Calculated properties

Task: estimate the DFT-PBE result for GaGeK [P6₃/mmc] (wavelength: 633, thickness: 10).
Answer: α_sol (flat surface) 59 %, light transmittance τ_v of a layer of thickness 10 nm under daylight illumination 40 %, width of the photon-energy interval showing hyperbolic behaviour 0.67 eV and reflectance contrast between polarisations at 633 nm 18 points